Formula & Case & Functional & DOS within ~0.2 eV of E$_F$ [states/eV per atom] & ⟨v$_F$⟩ [10⁵ m/s] & ħω_p (directional average) [eV] & ⟨ρλ⟩ (orientational average) [10⁻¹⁶ Ω m²] & E(ε) − E(0) [meV/atom] & Tension-positive uniaxial stress [GPa] \\
\hline
WC-type MoP & -1% uniaxial strain along [11-20] & GGA-PBE & 0.397 & 6.115 & 5.426 & 11.24 & 1.253 & -2.814 \\